Computed values

Within r2SCAN+rVV10, EtCOOH adsorbed on bare Cu(111) (coverage 1.14 per nm², intact) is found to have a shortest adsorbate–surface O–Cu distance of 2.06 Å, a largest adsorption-induced change in C-O bond length of -0.038 Å and a largest adsorption-induced change in O-H bond length of 0.025 Å.